DFT results

With DFT (PBE), we obtain for ordered Sn0.375Si0.625 (R3m) ((0001)-plane biaxial strain: +1%) a mean atomic volume of 26.4 Å^3/atom.